Relaxed structures from a DFT study of these cases:
- atomic H on the Si/Ti-terminated TiSi(210) surface; axes b < c < a, 1.0 H atoms/nm²
- subsurface interstitial H under the Si/Ti-terminated TiSi(210) surface; axes b < c < a, 1.0 H atoms/nm²
- inward diffusion of H at the Si/Ti-terminated TiSi(210) surface; axes b < c < a, 1.0 H atoms/nm²
- outward diffusion of H at the Si/Ti-terminated TiSi(210) surface; axes b < c < a, 1.0 H atoms/nm²
- the transition state for diffusion of H into the Si/Ti-terminated TiSi(210) surface; axes b < c < a, 1.0 H atoms/nm²

They can include metastable forms, forms that only their symmetry keeps from distorting, and reference structures, such as a clean host or a free molecule. Many lattices were held, and may come from another functional. Learned potentials proposed many of the starting structures, and made any amorphous part.

A slab (1 H, 40 Si and 40 Ti atoms), relaxed in rev-vdW-DF2 with the first 24 atoms held:
81
Lattice="10.9641 0 0 -4.5495 8.8918 0 0 0 24" pbc="T T F"
Si 2.249 3.132 5.5
Si 7.063 4.437 5.5
Si -0.026 7.578 5.5
Si 4.788 8.883 5.5
Ti 0.701 1.08 5.642
Ti 4.493 4.382 5.642
Ti -1.574 5.526 5.642
Ti 2.218 8.828 5.642
Ti 3.853 1.25 6.136
Ti 8.75 2.393 6.136
Ti 1.578 5.696 6.136
Ti 6.475 6.839 6.136
Si 6.18 2.338 6.278
Si 0.03 3.644 6.278
Si 3.905 6.785 6.278
Si -2.245 8.089 6.278
Si -0.157 1.901 7.926
Si 4.657 3.206 7.926
Si -2.432 6.347 7.926
Si 2.382 7.652 7.926
Ti 2.087 3.151 8.068
Ti 6.984 4.295 8.068
Ti -0.188 7.597 8.068
Ti 4.709 8.741 8.068
Ti 1.443 0.028 8.576
Ti 6.348 1.153 8.572
Ti -0.832 4.477 8.577
Ti 4.078 5.596 8.575
Si 3.767 1.114 8.695
Si 8.591 2.408 8.704
Si 1.496 5.558 8.694
Si 6.316 6.853 8.702
Si 8.388 0.631 10.323
Si 2.255 1.982 10.366
Si 6.143 5.12 10.371
Si -0.006 6.447 10.362
Ti -0.34 1.919 10.531
Ti 4.584 3.068 10.494
Ti -2.584 6.37 10.495
Ti 2.308 7.503 10.497
Ti 7.774 3.237 10.992
Ti 1.69 4.395 10.971
Ti 5.483 7.699 10.983
Ti -0.582 8.848 10.972
Si 6.205 1.205 11.144
Si -0.865 4.376 11.133
Si 3.932 5.646 11.144
Si -3.143 8.768 11.139
H 9.203 2.252 11.973
Si -0.079 0.73 12.787
Si 3.756 3.888 12.759
Si -2.402 5.212 12.759
Si 1.492 8.339 12.759
Ti 8.275 0.744 12.939
Ti 2.21 1.827 12.956
Ti 5.97 5.171 12.967
Ti -0.069 6.274 12.96
Ti 5.345 2.009 13.444
Ti -0.744 3.136 13.405
Ti 3.071 6.448 13.441
Ti -2.995 7.593 13.442
Si 1.546 4.346 13.541
Si -0.719 8.796 13.543
Si 7.606 3.198 13.589
Si 5.366 7.602 13.554
Ti -0.193 0.65 15.277
Ti 3.617 3.927 15.27
Ti -2.464 5.102 15.273
Ti 1.348 8.374 15.266
Si 1.334 2.741 15.446
Si -0.938 7.189 15.446
Si 3.928 8.377 15.441
Si 6.198 3.939 15.481
Ti 2.968 0.841 15.684
Ti 7.896 1.919 15.689
Ti 0.694 5.287 15.684
Ti 5.618 6.373 15.7
Si 5.268 1.844 16.113
Si -0.909 3.204 16.092
Si 2.991 6.292 16.11
Si -3.181 7.651 16.112
